Calculated properties

The (101) surface of La9Ga4 (I4/m, No. 87) (9.3 Å thin film) was studied in PBEsol, where its D(E) averaged from about 0.2 eV below to about 0.2 eV above E_F equals 1.192 states/eV per atom.